DFT results

With SevenNet-0 (machine-learned potential), we obtain for LaRhCo2 (space group R-3m) a frequency of the lowest Γ-point optical mode (negative values denote imaginary frequencies) of 62.74 cm-1.
With r2SCAN+D3(BJ), we obtain for InTe (space group R3m) (-4.5% biaxial strain parallel to (0001)) a frequency of the lowest Γ-point optical mode (negative values denote imaginary frequencies) of 34.15 cm-1.